[DFT (PBEsol)] TaYBe2Si2 (P-3m1, #164), neutral vacant Ta site (Va_{Ta}), 24-atom supercell: mean outward shift of the defect site's first shell of neighbours = -0.048 Å, largest shift of a host atom = 0.091 Å
[DFT (PBE)] Cu3P (P-3c1, #165), neutral vacant Cu site (Va_{Cu}) (next to 3 P), 24-atom supercell: mean outward shift of the defect site's first shell of neighbours = -0.065 Å, largest shift of a host atom = 0.065 Å
[DFT (PBE)] AlLaLi2 (Fm-3m, #225), neutral vacant La site (Va_{La}), 32-atom supercell: mean outward shift of the defect site's first shell of neighbours = -0.542 Å, largest shift of a host atom = 0.542 Å
[DFT (PBEsol)] w-BN (P63mc, #186), neutral vacant N site (Va_{N}), 36-atom supercell: mean outward shift of the defect site's first shell of neighbours = 0.034 Å, largest shift of a host atom = 0.092 Å
[r²SCAN+D3(BJ)] ordered Zn0.75Cd0.25Cl2 (R-3m, #166), neutral Cd on the Zn site (Cd_{Zn}), 24-atom supercell: mean outward shift of the defect site's first shell of neighbours = 0.128 Å, largest shift of a host atom = 0.140 Å
[DFT (PBEsol)] L21 Ni2MnSi, neutral Mn on the Si site (Mn_{Si}), 32-atom supercell: mean outward shift of the defect site's first shell of neighbours = 0.048 Å, largest shift of a host atom = 0.048 Å
[DFT (PBE)] ScBa6Na (P-6m2, #187), neutral Sc on the Ba site (Sc_{Ba}) (site 2 of 2), 24-atom supercell: mean outward shift of the defect site's first shell of neighbours = -0.189 Å, largest shift of a host atom = 0.298 Å
[r2SCAN meta-GGA] face-centered cubic Ru, neutral lattice vacancy (Va_{Ru}), 27-atom supercell: mean outward shift of the defect site's first shell of neighbours = 0.031 Å, largest shift of a host atom = 0.031 Å
[r2SCAN meta-GGA] Ge7SeTe6 (R3), neutral Ge-on-Te antisite (site 1 of 2), 28-atom cell: mean outward shift of the defect site's first shell of neighbours = -0.192 Å, largest shift of a host atom = 0.296 Å
[DFT (PBE)] HfZrGe2O8 (I-4), neutral Ge vacancy (site 1 of 2), 24-atom cell: mean outward shift of the defect site's first shell of neighbours = 0.190 Å, largest shift of a host atom = 0.203 Å
[DFT (PBEsol)] NbSi2C3 (P3m1, #156), neutral vacant Si site (Va_{Si}) (site 1 of 2), 24-atom supercell: mean outward shift of the defect site's first shell of neighbours = 0.227 Å, largest shift of a host atom = 0.251 Å
[DFT (PBEsol)] PdSeS (P21/c), neutral Se vacancy, 24-atom cell: mean outward shift of the defect site's first shell of neighbours = -0.171 Å, largest shift of a host atom = 0.535 Å
[r2SCAN meta-GGA] YSc2AlN4 (P2/m), neutral N vacancy (next to 1 Al, 3 Sc and 2 Y), 32-atom cell: mean outward shift of the defect site's first shell of neighbours = 0.068 Å, largest shift of a host atom = 0.172 Å
[rVV10] SnGeSb4Te8 (C2/m, #12), neutral vacant Sb site (Va_{Sb}) (site 2 of 2), 42-atom supercell: mean outward shift of the defect site's first shell of neighbours = -0.029 Å, largest shift of a host atom = 0.276 Å
[rev-vdW-DF2] WNbTe4 (P-6m2, #187), neutral vacant Te site (Va_{Te}) (next to 3 W), 24-atom supercell: mean outward shift of the defect site's first shell of neighbours = -0.184 Å, largest shift of a host atom = 0.238 Å
[r2SCAN meta-GGA] ordered Cd0.6Hg0.4S (R3m, #160), neutral vacant Cd site (Va_{Cd}) (site 3 of 3), 30-atom supercell: mean outward shift of the defect site's first shell of neighbours = -0.111 Å, largest shift of a host atom = 0.216 Å
[DFT (PBEsol)] Zr2PbBaO6 (Amm2, #38), neutral vacant O site (Va_{O}) (site 4 of 4), 30-atom supercell: mean outward shift of the defect site's first shell of neighbours = 0.198 Å, largest shift of a host atom = 0.881 Å
[PBE+D3(BJ)] O1-NiO2, neutral vacant Ni site (Va_{Ni}), 27-atom supercell: mean outward shift of the defect site's first shell of neighbours = 0.114 Å, largest shift of a host atom = 0.119 Å
[DFT (PBE)] NbTaTiC3 (P3m1, #156), neutral Ta on the Nb site (Ta_{Nb}), 24-atom supercell: mean outward shift of the defect site's first shell of neighbours = -0.008 Å, largest shift of a host atom = 0.008 Å
[DFT (PBE)] Al4Ba (Immm, #71), neutral vacant Al site (Va_{Al}) (4-fold site), -3% biaxial strain in the (100) plane, 25-atom supercell: mean outward shift of the defect site's first shell of neighbours = -0.093 Å, largest shift of a host atom = 0.195 Å
[DFT (PBEsol)] ZnNa2Br4 (Pnma, #62), neutral vacant Na site (Va_{Na}) (site 2 of 2), 28-atom supercell: mean outward shift of the defect site's first shell of neighbours = -0.072 Å, largest shift of a host atom = 0.201 Å
[DFT (PBEsol)] HfZrSi2 (Pmn21), neutral Hf vacancy, 32-atom cell: mean outward shift of the defect site's first shell of neighbours = -0.078 Å, largest shift of a host atom = 0.115 Å
[DFT (PBEsol)] Cd4S2SeTe (R3m, #160), neutral Se on the S site (Se_{S}) (site 2 of 2), 32-atom supercell: mean outward shift of the defect site's first shell of neighbours = 0.079 Å, largest shift of a host atom = 0.112 Å
[PBE+D3(BJ)] FeS (P4/nmm, #129), neutral vacant S site (Va_{S}), 32-atom supercell: mean outward shift of the defect site's first shell of neighbours = -0.052 Å, largest shift of a host atom = 0.070 Å
[DFT (PBE)] GeSi11 (P-4m2, #115), neutral vacant Ge site (Va_{Ge}), 48-atom supercell: mean outward shift of the defect site's first shell of neighbours = -0.182 Å, largest shift of a host atom = 0.195 Å
[DFT (PBE)] PdNiSi2 (P21/m), neutral Pd vacancy, 32-atom cell: mean outward shift of the defect site's first shell of neighbours = -0.093 Å, largest shift of a host atom = 0.231 Å
[DFT (PBEsol)] ordered CdSe0.5Te0.5 (P-4m2, #115), neutral vacant Cd site (Va_{Cd}), 32-atom supercell: mean outward shift of the defect site's first shell of neighbours = -0.265 Å, largest shift of a host atom = 0.393 Å
[DFT (PBEsol)] β-SnTe, neutral vacant Te site (Va_{Te}), 32-atom supercell: mean outward shift of the defect site's first shell of neighbours = -0.167 Å, largest shift of a host atom = 0.554 Å
[DFT (PBE)] ZnSiN2 (R3m), neutral N vacancy (next to 3 Si and 1 Zn), 28-atom cell: mean outward shift of the defect site's first shell of neighbours = -0.030 Å, largest shift of a host atom = 0.237 Å
[DFT (PBE)] Si2N2O (Cmc21, #36), neutral vacant N site (Va_{N}), 30-atom supercell: mean outward shift of the defect site's first shell of neighbours = -0.078 Å, largest shift of a host atom = 0.291 Å
[DFT (PBEsol)] FeRuS4 (P2/m, #10), neutral vacant Fe site (Va_{Fe}), biaxially strained by +1.5% in the (010) plane (ordered-cell indices), supercell of 24 atoms: mean outward shift of the defect site's first shell of neighbours = 0.075 Å, largest shift of a host atom = 0.101 Å
[r2SCAN meta-GGA] La5YO9 (Cm), neutral O vacancy (site 4 of 9), 45-atom cell: mean outward shift of the defect site's first shell of neighbours = 0.091 Å, largest shift of a host atom = 0.143 Å